Computed values

cyclic C(CH2CH3)CH2CH2CH2CHCH adsorbed on the Ru(10-11) surface by rev-vdW-DF2 (remark: this method missed its lab check) → formation energy (against CH4(g) and H2(g)) 4.67 eV